DFT results

- Sr2Au3Ge5 in Ibam, No. 72: r²SCAN worst-axis ρ0λ 42.9 ×10⁻¹⁶ Ω m²